First-principles data

compound; space group; system; theory; remark; formation energy from the elements [eV atom⁻¹]
rhombohedral ZnMn2SnO6; R3; spins ferromagnetic; hybrid DFT (HSE06); doubtful: it includes the strain energy of another functional's geometry; -1.69
rhombohedral In4Ga2AlP7; R3m; -; SCAN+rVV10; doubtful: it includes the strain energy of another functional's geometry; -0.38